Simulation summary

TaTe$_{2}$(20$\bar{1}$) covered by Th(111) was studied in r2SCAN+rVV10, where its work of separation equals 1.92 J/m², its shortest distance across equals 3.16 Å and its contact potential equals -1.36 eV. the β-(Al$_{x}$Ga$_{1-x}$)$_{2}$O$_{3}$ (x = 0.125)–β-(Al$_{x}$Ga$_{1-x}$)$_{2}$O$_{3}$ (x = 0.75) heterointerface grown on β-Al$_{1.25}$Ga$_{0.75}$O$_{3}$($\bar{2}$01) was studied in a dielectric-dependent hybrid + spin-orbit coupling, where its electron barrier from the first layer into the second equals 1.10 eV, its calculated first layer's gap equals 5.50 eV and its calculated second layer's gap equals 6.98 eV. Within r2SCAN+rVV10 with HSE06 band edges, a ZrSiO$_{4}$(100)/PbS(110) junction is found to have a valence offset (film less substrate) of -3.63 eV and a conduction offset (film less substrate) of 2.41 eV. Within r2SCAN+rVV10 with HSE06 band edges, monolayer HfSe2 on PtTe2 (remark: this method failed a lab check: a barrier's change between two contacts, against spectra) is found to have an electron barrier of 0.227 eV and a hole barrier of 0.909 eV. Within r2SCAN+rVV10, P4/nmm WO3(001) on I41/a CaWO4(001) is found to have a work of separation of 0.525 J/m², a shortest distance across of 2.36 Å and an interface dipole of -0.655 eV. Within r²SCAN, Mn$_{3}$Co$_{4}$Al (Im$\bar{3}$m) is found to have a net magnetic moment of 1.51 μB per atom. Within r²SCAN, Al13Ti3O21 (P-3) is found to have a density of 4.16 g/cm³, an energy above competing phases of 47 meV/atom, a cohesive energy of 6.36 eV/atom and a states at Fermi level of 0.08 per eV per atom. Within r2SCAN+rVV10 with HSE06 band edges, rhombohedral Al$_{2}$O$_{3}$(01$\bar{1}$2) covered by Ti(10$\bar{1}$0), fit 2 (remark: this method failed a lab check: a barrier's change between two metals on one substrate) is found to have an electron barrier of 3.42 eV and a hole barrier of 4.77 eV.